Computed values

Task: estimate the r2SCAN+rVV10 result for polar orthorhombic (Pca21) Hf0.5Zr0.5O2 with Mg on 3.12% of the cation sites and compensating vacancies on 1.56% of the O sites (clamped to the polar phase's (001) plane at +3% biaxial strain, in its own lowest orientation, one quasi-random Zr16Hf15MgO63 cell).
Answer: effective coordination number of O 3.3 and mean interatomic distance from O to its bonded neighbors 2.143 Å

Task: estimate the r2SCAN+rVV10 result for polar orthorhombic (Pca21) HfO2 with La on 6.25% of the cation sites and Nb on 6.25% of the cation sites (clamped to the polar phase's (001) plane at 0% biaxial strain, in its own lowest orientation, one quasi-random Hf28La2Nb2O64 cell).
Answer: effective coordination number of O 3.3 and mean interatomic distance from O to its bonded neighbors 2.131 Å